* Ba2CaLaSb2 in P-4m2, tetragonal, lattice fixed to that of Ba2CaScSb2: HSE06 (remark: doubtful: the average over energy may be far from the value at the Fermi level itself, and can even change the other way) density of states N(E) averaged over approximately EF ± 0.2 eV 1.122 states/eV per atom
* AgCu2InSe4 in I-42m, tetragonal: r2SCAN+SOC density of states N(E) averaged over approximately EF ± 0.2 eV 0.675 states/eV per atom
* Nb5Ag in Cmmm, orthorhombic, uniaxial strain ∥ [100]: +3%: r2SCAN density of states N(E) averaged over approximately EF ± 0.2 eV 0.902 states/eV per atom, elastic strain energy 6.271 meV atom⁻¹, uniaxial normal stress (compression negative) 3.325 GPa
* Ti3Nb2Au in P4/mmm, tetragonal: PBEsol+SOC density of states N(E) averaged over approximately EF ± 0.2 eV 1.346 states/eV per atom
* Ta2NbRu in P4/mmm, tetragonal, under biaxial strain of -2.25% in the (100) plane: HSE06 density of states N(E) averaged over approximately EF ± 0.2 eV 0.417 states/eV per atom, avg. Fermi velocity vF 6.425 10⁵ m/s, elastic strain energy 20.54 meV atom⁻¹, average in-plane stress (tensile positive) -8.586 GPa
* MgLaIrGe2 in I-4m2, tetragonal: HSE06 density of states N(E) averaged over approximately EF ± 0.2 eV 0.306 states/eV per atom, arithmetic mean of the Voigt and Reuss shear moduli 63.45 GPa, Hill Young's modulus EH 159.5 GPa, C11 170.4 GPa, C12 75.85 GPa, C13 74.39 GPa
* CaSc3N in Pm-3m, cubic: r2SCAN density of states N(E) averaged over approximately EF ± 0.2 eV 1.351 states/eV per atom
* tin(IV) selenide (SnSe2) in P63/mmc, hexagonal: r2SCAN+D3(BJ) density of states N(E) averaged over approximately EF ± 0.2 eV 0.368 states/eV per atom, ΔE vs. 1T structure 272.0 meV atom⁻¹
* NiPd2Zn in Fm-3m, cubic: r2SCAN+SOC density of states N(E) averaged over approximately EF ± 0.2 eV 0.817 states/eV per atom, maximum spin magnetic moment on a single atom 0.779 Bohr magnetons, magnitude of the largest atomic orbital magnetic moment 0.077 Bohr magnetons
* PdNi2Ga in P4/mmm: LAK density of states N(E) averaged over approximately EF ± 0.2 eV 0.487 states/eV per atom, avg. Fermi velocity vF 3.439 10⁵ m/s, spin polarization around the Fermi energy -55.58 %, maximum spin magnetic moment on a single atom 0.567 Bohr magnetons
* InTlS2 in I4/mcm, tetragonal: r2SCAN density of states N(E) averaged over approximately EF ± 0.2 eV 0.166 states/eV per atom
* Ca2ScS3 in P-3m1, trigonal: WC density of states N(E) averaged over approximately EF ± 0.2 eV 0.282 states/eV per atom
* Pb3Ge5 in Pmm2, orthorhombic: r2SCAN density of states N(E) averaged over approximately EF ± 0.2 eV 0.141 states/eV per atom
* TaNbTi in Imma, on the lattice of TaNbMn: r2SCAN density of states N(E) averaged over approximately EF ± 0.2 eV 1.287 states/eV per atom
* NbW3 in P4/mmm, tetragonal: r2SCAN density of states N(E) averaged over approximately EF ± 0.2 eV 0.356 states/eV per atom, avg. Fermi velocity vF 8.121 10⁵ m/s, arithmetic mean of the Voigt and Reuss shear moduli 125.4 GPa, Hill Young's modulus EH 327.7 GPa, relative energy vs. the Fm-3m polymorph 8.71 meV atom⁻¹, VRH Poisson's ratio 0.307
* SnSi3 in P-6m2, hexagonal, lattice fixed to that of GeSi3: LDA+SOC density of states N(E) averaged over approximately EF ± 0.2 eV 0.129 states/eV per atom
* SrGa2Si2 in P-3m1: MS-B86bl density of states N(E) averaged over approximately EF ± 0.2 eV 0.168 states/eV per atom
* Y4GaPS2 in P2/m, monoclinic: r2SCAN-L density of states N(E) averaged over approximately EF ± 0.2 eV 0.240 states/eV per atom
* NiAs-type scandium monotelluride in P63/mmc, hexagonal, uniaxial strain ∥ [11-20]: +1.5%: optB86b-vdW density of states N(E) averaged over approximately EF ± 0.2 eV 0.877 states/eV per atom
* Zr3S2Se3Te in P3m1, trigonal: HSE06 density of states N(E) averaged over approximately EF ± 0.2 eV 0.144 states/eV per atom
* SrSiSn3 in Fmm2, orthorhombic: rVV10 (remark: doubtful) density of states N(E) averaged over approximately EF ± 0.2 eV 0.383 states/eV per atom
* CdPbPAs in R3m, rhombohedral, lattice fixed to that of CdSnPAs: r2SCAN+SOC density of states N(E) averaged over approximately EF ± 0.2 eV 0.106 states/eV per atom
* Al2RuPd in Fm-3m: WC density of states N(E) averaged over approximately EF ± 0.2 eV 0.350 states/eV per atom
* ZrTa2Ru in P4mm, tetragonal: PBEsol density of states N(E) averaged over approximately EF ± 0.2 eV 0.723 states/eV per atom, avg. Fermi velocity vF 5.095 10⁵ m/s, arithmetic mean of the Voigt and Reuss shear moduli 78.42 GPa, Hill Young's modulus EH 207.6 GPa, C11 298.3 GPa, C12 181.0 GPa